Computed values

clean (111) facet of Cu, RuO4 adsorbed on a full inhibitor layer of ethanol (bound by EtOH → C2H5O* + ½ H2; 4.7 per nm²), less one molecule per cell,, 1.48 nm² surface unit cell, gas-phase pressure of 10 Pa by transition-state theory on rev-vdW-DF2//r²SCAN+rVV10 (remark: not checked against measurements; the inhibitors move aside, over an unknown barrier; with estimated vibrations) → base-10 logarithm of the equilibrium fractional coverage of the intact adsorbate at 250 °C, without reactions 0.0
amorphous TiO2 with 4.1 OH per nm², bis(ethylcyclopentadienyl)ruthenium adsorbed on a full inhibitor layer of bis(dimethylamino)dimethylsilane (bound by SiMe2(NMe2)2 + H* → SiC4H12N* + C2H7N; 2.0 per nm²), less one molecule per cell,, 1.46 nm² cell, gas at 10 Pa by transition-state theory on HSE06-D3(BJ)//r²SCAN+rVV10 (remark: not checked against measurements; one patch of a glass that a learned potential made; with estimated vibrations) → base-10 logarithm of the equilibrium fractional coverage of the intact adsorbate at 250 °C, without reactions -4.0
methylated amorphous SiO2 as a model for SiOCH, with 2.8 Si–CH3 nm⁻² and 1.4 OH nm⁻², tricarbonyl(trimethylenemethane)ruthenium adsorbed on a full inhibitor layer of tris(dimethylamino)(methyl)silane (bound by SiMe(NMe2)3 + H* → SiC5H15N2* + C2H7N; 0.7 per nm²), 1.45 nm² surface unit cell, gas-phase pressure of 10 Pa by transition-state theory on optB88-vdW//r²SCAN+rVV10 (remark: not checked against measurements; one patch of a glass that a learned potential made; the slab may have a lower form; with estimated vibrations) → base-10 logarithm of the equilibrium fractional coverage of the intact adsorbate at 250 °C, without reactions -7.0
hydroxylated monoclinic ZrO2(-111) with 4.5 bridging OH nm⁻², tricarbonyl(trimethylenemethane)ruthenium adsorbed on a full inhibitor layer of bis(dimethylamino)dimethylsilane (bound by SiMe2(NMe2)2 + H* → SiC4H12N* + C2H7N; 2.3 per nm²), less one molecule per cell,, 1.33 nm² surface unit cell, gas-phase pressure of 10 Pa by transition-state theory on rev-vdW-DF2//r²SCAN+rVV10 (remark: not checked against measurements; with estimated vibrations) → base-10 logarithm of the equilibrium fractional coverage of the intact adsorbate at 250 °C, without reactions -5.8
bare Ru(0001), tricarbonyl(trimethylenemethane)ruthenium adsorbed on a full inhibitor layer of 1,2,4-triazole (bound by triazole → C2H3N3*; 3.8 per nm²), 1.57 nm² cell, gas at 10 Pa by transition-state theory on optB88-vdW//r²SCAN+rVV10 (remark: not checked against measurements; the adsorbed precursor has a lower state, perhaps behind a barrier; with estimated vibrations) → base-10 logarithm of the equilibrium fractional coverage of the intact adsorbate at 250 °C, without reactions -6.9
a-Al2O3 (7.2 OH/nm²), Mo(C6H6)2 adsorbed on a full inhibitor layer of bis(dimethylamino)dimethylsilane (bound by SiMe2(NMe2)2 + H* → SiC4H12N* + C2H7N; 1.8 per nm²), 1.11 nm² surface unit cell, gas-phase pressure of 10 Pa by transition-state theory on rev-vdW-DF2//r²SCAN+rVV10 (remark: not checked against measurements; a structure isn't fully relaxed; one patch of a glass that a learned potential made; the slab has a lower form; with estimated vibrations) → base-10 logarithm of the equilibrium fractional coverage of the intact adsorbate at 250 °C, without reactions -8.0
clean (110) facet of W, 1,2,4-triazole adsorbed, 1.13 nm² surface unit cell, gas-phase pressure of 10 Pa by transition-state theory on optB88-vdW//r²SCAN+rVV10 (remark: not checked against measurements) → base-10 logarithm of the equilibrium fractional coverage of the intact adsorbate at 250 °C, without reactions 0.0
amorphous Si3N4, surface groups: 4.3 NH2/nm² + 4.3 NH/nm², bis(tert-butylimido)bis(dimethylamido)molybdenum adsorbed on a full inhibitor layer of acetic acid (bound by AcOH + NH2* → C2H3O2* + NH3; 4.3 per nm²), less one molecule per cell,, 1.16 nm² surface unit cell, gas-phase pressure of 10 Pa by transition-state theory on ωB97M-V//r²SCAN+rVV10 (remark: not checked against measurements; one patch of a glass that a learned potential made; the slab has a lower form; with estimated vibrations) → base-10 logarithm of the equilibrium fractional coverage of the intact adsorbate at 250 °C, without reactions -6.0
amorphous HfO2 with 6.7 OH per nm², tricarbonyl(trimethylenemethane)ruthenium adsorbed on a full inhibitor layer of aniline (bound by aniline + OH* → C6H6N* + H2O; 4.2 per nm²), less one molecule per cell,, 1.19 nm² cell, gas at 10 Pa by transition-state theory on rev-vdW-DF2//r²SCAN+rVV10 (remark: not checked against measurements; one patch of a glass that a learned potential made; with estimated vibrations) → base-10 logarithm of the equilibrium fractional coverage of the intact adsorbate at 250 °C, without reactions -11.5
bare Mo(110), bis(acetylacetonato)dioxomolybdenum adsorbed on a full inhibitor layer of (dimethylamino)trimethylsilane (bound by SiMe3(NMe2) → SiC5H14N* + ½ H2; 2.0 per nm²), 1.54 nm² cell, gas at 10 Pa by transition-state theory on optB88-vdW//r²SCAN+rVV10 (remark: not checked against measurements; the inhibitors move aside, over an unknown barrier; with estimated vibrations) → base-10 logarithm of the equilibrium fractional coverage of the intact adsorbate at 250 °C, without reactions 0.0
bare TiN(100), tricarbonyl(2,3-dimethylbutadiene)ruthenium adsorbed on a full inhibitor layer of aniline (bound by aniline → C6H6N* + ½ H2; 4.5 per nm²), 1.78 nm² cell, gas at 10 Pa by transition-state theory on r²SCAN+rVV10 (remark: not checked against measurements; its electronic state is in doubt; with estimated vibrations) → base-10 logarithm of the equilibrium fractional coverage of the intact adsorbate at 250 °C, without reactions -11.1
amorphous MoO3 with an OH density of 4.1 nm⁻², as a model of native Mo oxide, butylphosphonic acid adsorbed, 1.46 nm² surface unit cell, gas-phase pressure of 10 Pa by transition-state theory on rev-vdW-DF2//r²SCAN+rVV10 (remark: not checked against measurements; one patch of a glass that a learned potential made) → base-10 logarithm of the equilibrium fractional coverage of the intact adsorbate at 250 °C, without reactions -0.6